Calculated properties

An O atom (bonded to 3 In and 1 Zn; 2.93 Å from the defect) at an O vacancy holding one H (charge +1; as H on metal; the missing O was bonded to 2 In and 1 Ga; nearest metals Ga at 1.8 Å, In at 2.3 Å, In at 2.7 Å, Zn at 3.2 Å and In at 3.5 Å) in amorphous InGaZnO4 of low density (4.75 g/cm³) was studied in LAK on r²SCAN geometries (remark: such values missed their lab check; a learned potential made the glass), where its ¹⁷O NMR quadrupolar coupling parameter C_Q equals 2.06 MHz.